| compound | space group | system | observed | theory | remark | θD from the mean sound velocity [K] |
|---|---|---|---|---|---|---|
| In5GaP4Sb2 | Pmm2 | - | - | PET-MAD-S 1.6 (machine-learned potential) | - | 258.3 |
| PtCu3Al | Imm2 | - | - | GGA-PBEsol | - | 349.8 |
| orthorhombic CaCuP | No. 38 | - | - | PET-OMat-S (machine-learned potential) | - | 427.6 |
| rocksalt SeSn | - | initial space group Pmmn | SeSn (phase not stated): Debye temperature 210 K (80 K) | r2SCAN+rVV10 | - | 257.3 |
| orthorhombic HfMo5 | No. 65 | - | - | HSE | - | 419.8 |
| Mg3WO6 | R3 | - | - | GGA-PBEsol | - | 576.9 |
| trigonal GeHgTe | No. 156 | - | - | r2SCAN+rVV10 | - | 142.4 |
| tetragonal BaFSe2Y | No. 123 | - | - | r²SCAN | - | 288.2 |
| tetragonal CuSn2V | No. 123 | - | - | GGA-PBEsol | not the ground state; doubtful | 217.0 |
| triclinic Li7Sn | No. 2 | in the Li7Al lattice | - | r²SCAN | - | 290.0 |
| SrPdAl2 | P21/m | - | - | PET-OMat-S (machine-learned potential) | - | 301.6 |
| monoclinic Ba4Br5Sb | No. 12 | - | - | GGA-PBEsol | - | 129.5 |
| orthorhombic GaLaNiSi | No. 63 | - | - | r²SCAN | - | 363.3 |
| TaIr2Co | Ama2 | - | - | GGA-PBEsol | - | 420.0 |
| tetragonal Cd2InNaS4 | No. 121 | - | - | GGA-PBEsol | - | 206.2 |
| orthorhombic NiV | No. 51 | - | - | SevenNet-0 (machine-learned potential) | - | 333.3 |
| MoCoSi | Pnma | - | - | GGA-PBEsol | - | 557.5 |
| tetragonal AsIn3N2 | No. 119 | - | - | GGA-PBEsol | - | 256.2 |
| monoclinic AgCu2 | No. 12 | - | - | EAM (force field) | - | 268.9 |
| orthorhombic AgMgTe4Zn2 | No. 40 | in the MgAgZn2Se4 lattice | - | GGA-PBEsol | - | 188.2 |
| monoclinic Ag2Au3LiMg | No. 5 | - | - | r²SCAN | - | 189.2 |
| orthorhombic AlMoPt | No. 65 | - | - | GGA-PBEsol | - | 306.0 |
| orthorhombic Ca2LaPdPt2Sn3 | No. 38 | - | - | GGA-PBEsol | - | 251.5 |
| La2Au2AlInGa4 | Pmm2 | - | - | r²SCAN | - | 271.0 |
| tetragonal Ge2Ru | No. 140 | - | - | HSE | - | 416.1 |
| tetragonal Ca2HSb | No. 129 | - | - | GGA-PBEsol | - | 346.7 |
| hexagonal AsSc | No. 194 | in the ScSb lattice | - | GGA-PBEsol | - | 334.1 |
| orthorhombic Ag2IrMo2Pt3 | No. 25 | in the Mo2IrCo2Pt3 lattice | - | r²SCAN | - | 344.0 |
| NiAs-type PtSn | No. 194 | - | - | r²SCAN | - | 238.6 |
| monoclinic Cu2GeHgS2SeTe | No. 8 | - | - | r²SCAN | - | 234.2 |
| In4GaB2As7 | Imm2 | - | - | MACE-MPA-0 (machine-learned potential) | - | 246.1 |
| orthorhombic Sb2SeY3 | No. 71 | - | - | r²SCAN | - | 296.2 |